Computed values

isolated slab with 6 metal-atom layers built from bulk ferroelectric Pca21 ZrO2 in the (001) orientation, polar axis c, with 2 HCl taken up on each face per 27 Å² cell, faces named by its polarization as cut / one-shot HSE06 on r²SCAN+rVV10 orbitals and geometries (remark: not checked against measurements; the film left that phase as it relaxed, and what it became depends on the search; rough, as the bare film leaves this phase) / ΔE_ads per HCl vs. the bare slab (exothermic if negative): -1.144 eV
freestanding (110)-oriented tetragonal Hf0.5Zr0.5O2 (P42/nmc) thin film with a thickness of 6 cation layers, indexed on a 3.6 × 3.6 × 5.2 Å cell, Hf and Zr in alternate planes, with 1 × (O replaced by 2 Cl) on each face per 26 Å² cell / HSE06 on r²SCAN+rVV10 geometries (remark: not checked against measurements; the film left that phase as it relaxed, and what it became depends on the search; the bare film is only metastable) / surface reaction energy for HCl on the bare film, per O swapped for 2 Cl with H2O eliminated (negative if downhill): -1.954 eV
isolated slab with 8 metal-atom layers built from bulk ferroelectric Pca21 HfO2 in the (011) orientation, polar axis c, with 1 × (O replaced by N on the positive face and O replaced by F on the negative face) per 37 Å² cell / r²SCAN on r²SCAN+rVV10 geometries (remark: not checked against measurements; the bare film is only metastable) / energy change from the bare film (per pair of charges put on the faces, taking up HF and NH3 and giving off H2O, negative if favorable): -0.064 eV